Computed values

formula  method  remark  energy of formation (E_form) [eV per atom]
amorphous As16Sb8Se76  r²SCAN+D3  a learned potential made the glass; the network and its density may be an artifact of the potential  -0.013